Relaxed structures from a DFT study of the gas-phase abstraction SiCl(CH3)3 + O → SiCl(CH2)(CH3)2 + OH

They can include metastable forms and fragments. Learned potentials proposed many of the starting structures.

The reactants' complex (3 C, 1 Cl, 9 H, 1 O and 1 Si atoms, triplet), relaxed in ωB97X-D3(BJ):
15
pbc="F F F"
C 0.617 1.162 -1.109
H 1.565 1.487 -0.649
H -0.066 2.024 -1.137
H 0.826 0.852 -2.145
Si -0.127 -0.234 -0.132
C 0.978 -1.73 -0.125
H 1.934 -1.498 0.373
H 0.505 -2.567 0.412
H 1.197 -2.063 -1.152
C -0.58 0.29 1.593
H 0.324 0.585 2.152
H -1.07 -0.531 2.14
H -1.267 1.15 1.57
Cl -1.89 -0.795 -1.095
O -2.945 1.867 -0.696
